{"compound": "La2Si2O7 (011) covered by SiGe (110)", "method": "r²SCAN+rVV10", "work of separation W_sep [J/m²]": 0.78, "shortest interfacial contact distance [angstrom]": 1.70, "interfacial dipole energy [eV]": 2.28}
{"compound": "PbZr0.25Sn0.75O3/LaScO3 on SrSnO3(001)", "method": "a dielectric-dependent hybrid + spin-orbit coupling", "barrier height for holes going from PbZr0.25Sn0.75O3 to LaScO3 [eV]": 0.436, "theoretical energy gap of PbZr0.25Sn0.75O3 [eV]": 3.414, "theoretical energy gap of LaScO3 [eV]": 6.173}
{"compound": "ZrH2 (101) on a Ga7Te10 (01-12) substrate", "method": "r²SCAN+rVV10 with HSE06 band edges", "remark": "this method failed a lab check: a barrier's change between two metals on one substrate", "n-SBH [eV]": 1.01, "p-SBH [eV]": 0.48}
{"compound": "CaS (100) covered by RuAl (100)", "method": "r²SCAN+rVV10", "remark": "this method failed a lab check: work of separation", "work of separation W_sep [J/m²]": 1.92}
{"compound": "Ge in place of Si at the interface of NiSi(010) on Si(001)", "system": "1.69×10¹⁴ per cm²", "method": "HSE06", "remark": "an idealized interface; the same calculation in r2SCAN failed its lab check", "solute segregation energy ΔE_seg referenced to a bulk-like site in Si [eV]": -0.04, "interfacial segregation energy relative to bulk NiSi [eV]": -0.41, "partitioning energy (bulk NiSi minus bulk Si) [eV]": 0.37, "ΔΦBn (doped − undoped) [eV]": -0.02}
{"compound": "TaN (10-10) (P-62m) covered by CuAl (11-2)", "method": "r²SCAN+rVV10", "work of separation W_sep [J/m²]": 3.39, "shortest interfacial contact distance [angstrom]": 1.90, "V_CPD [eV]": 0.57}
{"compound": "Pnma LaLuO3(100) on Pm-3m NiAl(110)", "method": "r²SCAN+rVV10", "remark": "this method missed its lab check", "static relative permittivity of the film normal to the interface": 25.6}
{"compound": "V/InAlP2 (110) metal-semiconductor junction", "method": "r²SCAN with HSE06 band edges", "remark": "this method failed a lab check: a barrier's change between two contacts on one III–V crystal; this method failed a lab check: a barrier's change between two nitrides or other such compounds on Si or Ge", "n-SBH [eV]": 1.19, "p-SBH [eV]": 1.04}